Computed values

Formula & System & Theory & Remark & Result \\
\hline
surface reaction AlBr(ads) → Al(ads) + Br(ads) on Mo(110) & - & RPBE//rev-vdW-DF2 & this method puts whole depositions too far uphill & reaction energy relative to isolated adsorbed species, without coadsorbate interactions -0.11 eV \\
Si(100) 2×1 with both atoms of every dimer bearing one H & etch step (*Si)2(*SiH)SiH + H2O2(g) → (*Si)2(*SiH)Si(OH) + H2O(g) (H2O2 replacing H), surface unit cell of 1.18 nm² & ωB97M-V//r²SCAN+rVV10 & not checked against measurements & net reaction energy including product desorption, relative to the separated reactants -4.26 eV \\